We ran HSE06 on r2SCAN geometries on an H atom (neighbours Zn at 1.70 Å (which has 4 O), Zn at 1.93 Å (4 O), In at 2.04 Å (5 O); nearest O at 2.71 and 2.78 Å) at an O vacancy holding one H (charge +1; as H on metal; the missing O was bonded to 2 In and 2 Zn; nearest metals Zn at 1.7 Å, Zn at 2.0 Å, In at 2.1 Å, In at 3.0 Å and In at 3.5 Å) in a-InGaZnO4 cooled at a rate of 270 × 10¹² K/s (remark: such values missed their lab check, which had only other elements; a learned potential made the glass) and found that its C_Q (e²qQ/h) of ²H is 0.046 MHz and its asymmetry parameter η of the electric field gradient tensor is 0.83.